Crystal & Space group & Case & Method & Result \\
\hline
monoclinic barium iridium oxide Ba2IrO4 & C2/c, monoclinic & - & r²SCAN & bulk modulus 90 GPa \\
orthorhombic intermetallic SrCuGa & Pnma, orthorhombic & - & r²SCAN & E_f -0.3 eV atom⁻¹ \\
TaGa2Al & I-4m2 & - & r²SCAN & mean atomic volume 16 Å3/atom \\
α-LiAlO2 & R-3m & - & r²SCAN & bulk modulus 160 GPa \\
SrCaCdF6 & Imm2 & - & r²SCAN & theoretical density 4.61 g/cm3; signed distance to the hull of all other phases (positive above) 17 meV atom⁻¹; E_coh 4.76 eV atom⁻¹ \\
orthorhombic copper indium zirconium sulfide CuInZrS3 & Pnma, orthorhombic & - & r²SCAN & bulk modulus 40 GPa \\
orthorhombic AlZr3GeSiTe3 & Pmn21, orthorhombic & - & r2SCAN+rVV10 & mean atomic volume 21 Å3/atom \\
orthorhombic magnesium cadmium oxide MgCd3O4 & Cmmm, orthorhombic & - & r²SCAN & E_f -1.6 eV atom⁻¹ \\
(11-1)-oriented monoclinic Zn7Be24GeTe32 surface & Cm, monoclinic & - & r²SCAN & surface formation energy 0.3 J/m2 \\
tetragonal Rb2PdSi5S12 & P4/nbm, tetragonal & - & r²SCAN & mean atomic volume 29 Å3/atom \\
orthorhombic Sc4Ge7Cl & Cmcm, orthorhombic & - & PBEsol & mean atomic volume 18 Å3/atom \\
SrCaYTaO6 & P-1 & - & r²SCAN & total magnetic moment per atom 0.0 μ_B/atom \\
monoclinic Bi2O2(SO4) & C2/c, monoclinic & - & r²SCAN & E_f -1.5 eV atom⁻¹ \\
tetragonal zinc gold indium telluride Zn2AuInTe4 & I-42m, tetragonal & - & HSEsol & total magnetic moment per atom 0.0 μ_B/atom \\
orthorhombic SrGe2B2O8 & Pnma, orthorhombic & - & r²SCAN & self-trapping energy of the hole polaron 1.08 eV; self-trapped hole (STH) level above E_v 2.42 eV \\
BiMg2AlMo6O24 & R3 & - & r²SCAN & theoretical density 3.53 g/cm3; signed distance to the hull of all other phases (positive above) 42 meV atom⁻¹; E_coh 5.45 eV atom⁻¹ \\
orthorhombic nickel tellurite & Pnma, orthorhombic & - & HSE06 & total magnetic moment per atom 0.0 μ_B/atom \\
(001)-oriented tetragonal barium nickel germanide BaNi2Ge2 surface & I4/mmm, tetragonal & without spin polarization & r2SCAN+rVV10 & work function 1.6 eV \\
rhombohedral magnesium zirconate & R3c, rhombohedral & - & r²SCAN & total magnetic moment per atom 0.0 μ_B/atom \\
tetragonal barium manganese cobalt germanide BaMn2Co4Ge2 & P4/mmm, tetragonal & - & r²SCAN & mean atomic volume 17 Å3/atom \\
ScRu3Be2Al6 & P6/mmm & - & r2SCAN, harmonic & frequency of the lowest-lying optic mode at the Brillouin-zone centre (r²SCAN, imaginary taken as negative) 100 cm^-1; highest q = 0 phonon frequency from the analytic part of the r2SCAN dynamical matrix 591 cm^-1; lowest r2SCAN phonon frequency at zone-boundary points q = G/2 (negative if imaginary) 52 cm^-1; max. imag. phonon freq. (r2SCAN, listed as negative, 0 if none) 0 cm^-1; maximum phonon frequency (r2SCAN) 591 cm^-1; r2SCAN phonon frequency averaged over all modes 280 cm^-1 \\
AgGa7Se8 & P-3m1 & - & r2SCAN+rVV10 & mean atomic volume 25 Å3/atom \\
monoclinic Cu2Ga2GeSiS8 & C2, monoclinic & - & HSE06 & calculated VBM–CBM gap 3.0 eV \\
trigonal MgSi4C4O & P3m1, trigonal & - & r2SCAN+rVV10 & bulk modulus 212 GPa \\